Within DD-RSH-CAM, an iodine-for-phosphorus substitution in ordered Ga0.75Al0.25P in #215 (ordered alloy) (remark: this charge state isn't settled) is found to have a nearest-neighbour I–Al distance, charge state +2 of 2.72 Å, an off-center distance of the I dopant, charge state +2 of 0.02 Å, a nearest-neighbour I–Al distance, charge state +1 of 2.70 Å, an off-center distance of the I dopant, charge state +1 of 0.02 Å, a nearest-neighbour I–Al distance, charge state 0 of 2.67 Å and an off-center distance of the I dopant, charge state 0 of 0.11 Å.